{"compound": "NbNi3Al4", "space_group": "No. 6", "method": "r²SCAN", "mean distance from the Ni site to its 12 nearest neighbours [Å]": 2.673}